First-principles data

* C1 N2 Nb1 W2 (P3m1): SevenNet-0 (machine-learned potential) Hill shear modulus 94.58 GPa, Young's modulus E in the Hill approximation 257.3 GPa, elastic modulus C11 469.5 GPa, elastic modulus C12 286.1 GPa, elastic modulus C13 133.7 GPa, elastic modulus C33 719.7 GPa
* Cd4S3Se (P3m1): Stillinger-Weber (force field) Hill shear modulus 38.64 GPa, Young's modulus E in the Hill approximation 95.19 GPa, elastic modulus C11 112.7 GPa, elastic modulus C12 34.52 GPa, elastic modulus C13 30.11 GPa, elastic modulus C33 117.2 GPa
* cubic ruthenium diselenide: GGA-PBE Hill shear modulus 93.80 GPa, Young's modulus E in the Hill approximation 230.1 GPa, elastic modulus C11 309.0 GPa, elastic modulus C12 55.75 GPa, elastic modulus C44 76.61 GPa
* BaAl2 (Fd-3m): MACE-MPA-0 (machine-learned potential) Hill shear modulus 30.48 GPa, Young's modulus E in the Hill approximation 70.25 GPa, elastic modulus C11 81.43 GPa, elastic modulus C12 9.81 GPa, elastic modulus C44 27.37 GPa, polycrystalline Poisson's ratio ν (Hill average) 0.152
* ZrPtS2Te2 (Cm): PET-MAD-S 1.6 (machine-learned potential) Hill shear modulus 16.89 GPa, Young's modulus E in the Hill approximation 44.06 GPa
* As1 Cr6 Si1 (Pm-3): MACE-MPA-0 (machine-learned potential) Hill shear modulus 122.9 GPa, Young's modulus E in the Hill approximation 311.5 GPa, elastic modulus C11 401.3 GPa, elastic modulus C12 134.4 GPa, elastic modulus C44 116.2 GPa, polycrystalline Poisson's ratio ν (Hill average) 0.268
* ordered Ba0.5Sr0.5NbO3 (Fm-3m): MACE-MPA-0 (machine-learned potential) Hill shear modulus 72.62 GPa, Young's modulus E in the Hill approximation 189.6 GPa, elastic modulus C11 308.6 GPa, elastic modulus C12 89.49 GPa, elastic modulus C44 54.83 GPa, polycrystalline Poisson's ratio ν (Hill average) 0.306
* Mo2 Ta1 Ti1 (P4/mmm): PET-OMAD-S (machine-learned potential) Hill shear modulus 32.36 GPa, Young's modulus E in the Hill approximation 91.68 GPa, elastic modulus C11 258.2 GPa, elastic modulus C12 146.0 GPa, elastic modulus C13 146.5 GPa, elastic modulus C33 256.0 GPa
* Be4 Ga1 Re1 (F-43m): MACE-MPA-0 (machine-learned potential) Hill shear modulus 74.26 GPa, Young's modulus E in the Hill approximation 201.2 GPa, elastic modulus C11 326.1 GPa, elastic modulus C12 183.4 GPa, elastic modulus C44 76.29 GPa
* Sc3BBi (Pm-3m): GGA-PBEsol (remark: doubtful: differences from other cells or methods may come from unequal k-meshes, smearings or other settings) Hill shear modulus 66.97 GPa, Young's modulus E in the Hill approximation 158.9 GPa, elastic modulus C11 196.0 GPa, elastic modulus C12 28.83 GPa, elastic modulus C44 57.71 GPa, polycrystalline Poisson's ratio ν (Hill average) 0.187
* HgZnSe2 (P63mc): Stillinger-Weber (force field) Hill shear modulus 22.43 GPa, Young's modulus E in the Hill approximation 59.70 GPa, elastic modulus C11 100.2 GPa, elastic modulus C12 47.42 GPa, elastic modulus C13 38.58 GPa, elastic modulus C33 84.34 GPa
* Sc2InAlO6 (R3): MACE-MPA-0 (machine-learned potential) Hill shear modulus 82.39 GPa, Young's modulus E in the Hill approximation 213.5 GPa, elastic modulus C11 304.7 GPa, elastic modulus C12 142.7 GPa, elastic modulus C13 103.3 GPa, elastic modulus C33 269.9 GPa
* 2H-gallium monoarsenide: GGA-PBEsol Hill shear modulus 41.04 GPa, Young's modulus E in the Hill approximation 103.1 GPa, total energy per atom referenced to the zinc-blende (B3) structure 11.19 meV atom⁻¹; vs observed: GaAs (F-43m): shear modulus = 48.7 GPa, Young's modulus = 116 GPa
* Ca1 Cd2 Mg2 S6 Zn1 (Cm): GGA-PBEsol Hill shear modulus 14.14 GPa, Young's modulus E in the Hill approximation 39.16 GPa, polycrystalline Poisson's ratio ν (Hill average) 0.385, longitudinal wave velocity of the polycrystalline aggregate 4.776 km s⁻¹, S-wave velocity of the polycrystalline material 2.064 km s⁻¹
* Cd1 Te3 Zn2 (P3m1): Stillinger-Weber (force field) Hill shear modulus 20.58 GPa, Young's modulus E in the Hill approximation 54.26 GPa, elastic modulus C11 84.87 GPa, elastic modulus C12 37.83 GPa, elastic modulus C13 32.15 GPa, elastic modulus C33 75.57 GPa
* Fe1 La2 Mn1 Si2 (P-4m2): SevenNet-l3i5 (machine-learned potential) Hill shear modulus 27.32 GPa, Young's modulus E in the Hill approximation 71.25 GPa, elastic modulus C11 117.0 GPa, elastic modulus C12 32.66 GPa, elastic modulus C13 44.95 GPa, elastic modulus C33 74.39 GPa
* D023 titanium trialuminide (I4/mmm): PET-OMat-S (machine-learned potential) Hill shear modulus 70.87 GPa, Young's modulus E in the Hill approximation 172.1 GPa, elastic modulus C11 181.9 GPa, elastic modulus C12 66.28 GPa, elastic modulus C13 56.64 GPa, elastic modulus C33 180.4 GPa; vs observed: TiAl3 (D0_22, I4/mmm): Young's modulus = 215.7 GPa; TiAl3 (tI8, I4/mmm): shear modulus = 93 GPa (polycrystal, average of single-crystal constants)
* ordered CdSe0.5Te0.5 (R3m): r²SCAN Hill shear modulus 14.54 GPa, Young's modulus E in the Hill approximation 39.38 GPa, elastic modulus C11 68.68 GPa, elastic modulus C12 34.63 GPa, elastic modulus C13 31.06 GPa
* ordered In0.25Ga0.75S (P3m1): PET-MAD-S 1.6+D3(BJ) (machine-learned potential) Hill shear modulus 21.50 GPa, Young's modulus E in the Hill approximation 54.22 GPa, elastic modulus C11 107.9 GPa, elastic modulus C12 35.17 GPa, elastic modulus C13 12.47 GPa, elastic modulus C33 44.65 GPa
* ScIn2AlO6 (R3): SevenNet-l3i5+D3(BJ) (machine-learned potential) Hill shear modulus 79.77 GPa, Young's modulus E in the Hill approximation 207.3 GPa, elastic modulus C11 309.3 GPa, elastic modulus C12 145.6 GPa, elastic modulus C13 107.2 GPa, elastic modulus C33 234.5 GPa
* ordered PdNi3Ge0.5Si3.5 (Pm): MACE-MPA-0 (machine-learned potential) Hill shear modulus 66.40 GPa, Young's modulus E in the Hill approximation 174.2 GPa, polycrystalline Poisson's ratio ν (Hill average) 0.312, longitudinal wave velocity of the polycrystalline aggregate 6.026 km s⁻¹, S-wave velocity of the polycrystalline material 3.152 km s⁻¹, ΘD (elastic) 447.0 K
* ordered PbGe0.5Si0.5O4 (Cmm2): GGA-PBEsol Hill shear modulus 77.52 GPa, Young's modulus E in the Hill approximation 203.1 GPa, polycrystalline Poisson's ratio ν (Hill average) 0.310, longitudinal wave velocity of the polycrystalline aggregate 5.943 km s⁻¹, S-wave velocity of the polycrystalline material 3.118 km s⁻¹, ΘD (elastic) 464.6 K
* Al3 As2 P1 (P3m1), keeping the Ga3PAs2 lattice: PET-OMAD-S (machine-learned potential) Hill shear modulus 37.90 GPa, Young's modulus E in the Hill approximation 97.50 GPa, elastic modulus C11 135.1 GPa, elastic modulus C12 51.50 GPa, elastic modulus C13 42.15 GPa, elastic modulus C33 142.8 GPa
* Ga3As2Sb (P3m1): GGA-PBEsol Hill shear modulus 36.51 GPa, Young's modulus E in the Hill approximation 91.43 GPa, elastic modulus C11 114.0 GPa, elastic modulus C12 38.01 GPa, elastic modulus C13 30.22 GPa, elastic modulus C33 128.1 GPa